Calculated properties

[r²SCAN+D3(BJ)] tetragonal CHN: calculated min. direct gap = 7.310 eV